Calculated properties

With DFT-HSE06, we obtain for PdCu2Sn2 (P-6m2) an E_form of -0.2 eV atom⁻¹. With DFT-r2SCAN, we obtain for HfAuGa (F-43m) a bulk modulus B0 of 139 GPa. With DFT-PBEsol, we obtain for MgZn2SeTe2 (P3m1) (+1.2% uniaxial strain parallel to [0001]) a theoretical band gap Eg of 0.5 eV. Calculations on RbReCl6 (R-3) ((10-10) biaxial strain, ε∥ = +1%, ε⊥ = 0) with DFT-PBEsol yield a DOS near EF (about ±0.2 eV) of 0.581 states/eV per atom, a DOS spin polarization near EF of 99.98 %, a maximum local spin moment of 1.253 μB, an E(ε) − E(0) of 0.493 meV per atom and a mean in-plane normal stress in the tension-positive convention of 0.262 GPa. Calculations on ZnAlGaO4 (Imma) with HSE06+BSE yield a BSE refractive index at 589 nm of 1.930. Calculations on BaLa2Ag3 (P4/mmm) with PET-OMat-S (machine-learned potential) yield an E_form of -0.2 eV atom⁻¹. With DFT-r2SCAN, we obtain for AlSe (aluminum monoselenide) (Pnnm) a static dielectric constant ε0 of 9. Calculations on Hf2ZnN (P63/mmc) (under 6 GPa pressure) with DFT-PBEsol yield a softest optical mode frequency at q = 0 (negative if unstable) of 50.41 1/cm.